First-principles data

Compound, Space group, Case, Method, Remark, Result
Hf3S5Te5Zr2, P3m1, "I incorporated on the Te sublattice (site 3 of 5), 6.67% I", PBE+D3(BJ), -, density of states within about 0.4 eV of the Fermi level 0.282 states/eV per atom
GeSiTi2, P21/m, "Ta incorporated on the Ti sublattice (site 1 of 4), 1 in 16", DFT-PBE, -, density of states within about 0.4 eV of the Fermi level 0.451 states/eV per atom
strontium mercury silicide (SrHg2Si2), Imm2, "Al incorporated on the Si sublattice (5-fold site), under -1.2% of biaxial strain in the (001) plane (on the ordered crystal's own axes), 12.5% Al", DFT-PBE, -, density of states within about 0.4 eV of the Fermi level 0.314 states/eV per atom
hafnium nitride, I4/mmm, "neutral N vacancy, under -1% of biaxial strain in the (001) plane, 32-atom cell", DFT-PBE, -, density of states within about 0.4 eV of the Fermi level 0.305 states/eV per atom
Cr23C6-type B6Ni23, -, -, optB88-vdW, doubtful, density of states within about 0.4 eV of the Fermi level 1.067 states/eV per atom; spin polarisation near the Fermi level -14.73 %
GeSiSn, P3m1, "neutral Ge vacancy (next to 4 Sn), 24-atom cell", DFT-r2SCAN, -, density of states within about 0.4 eV of the Fermi level 0.241 states/eV per atom
CGe3Si4, P-43m, -, SCAN, -, density of states within about 0.4 eV of the Fermi level 0.054 states/eV per atom; energy of mixing from SiGe and SiC in the F-43m structure 278.3 meV/atom
C15 TaV2, -, "neutral Ta vacancy, 24-atom cell", DFT (LDA), -, density of states within about 0.4 eV of the Fermi level 1.210 states/eV per atom
NbMo, Cmmm, "neutral Nb vacancy, 32-atom cell", rev-vdW-DF2, -, density of states within about 0.4 eV of the Fermi level 0.766 states/eV per atom
Ir-Pt compound IrPt7, Cmmm, "neutral Ir vacancy, 32-atom cell", DFT-r2SCAN, -, density of states within about 0.4 eV of the Fermi level 1.367 states/eV per atom
GeSb4SnTe8, P-1, "neutral Sb vacancy (site 1 of 2), 28-atom cell", DFT-PBE, -, density of states within about 0.4 eV of the Fermi level 0.454 states/eV per atom
Ge3SiSn2, P3m1, "neutral Ge self-interstitial, 24-atom cell", DFT-PBEsol, -, density of states within about 0.4 eV of the Fermi level 0.188 states/eV per atom
hafnium zirconium nitride (Hf6ZrN7), C2/m, -, DFT-PBEsol, -, density of states within about 0.4 eV of the Fermi level 0.316 states/eV per atom
barium titanium molybdenum oxide (Ba2TiMoO6), P4/mmm, -, DFT-PBEsol, -, density of states within about 0.4 eV of the Fermi level 0.249 states/eV per atom
B2 AlIr, -, "neutral Al vacancy, 64-atom cell", DFT-r2SCAN, doubtful, density of states within about 0.4 eV of the Fermi level 0.132 states/eV per atom
Ge3Si3Ta10, Fmm2, -, revTPSS, -, density of states within about 0.4 eV of the Fermi level 0.369 states/eV per atom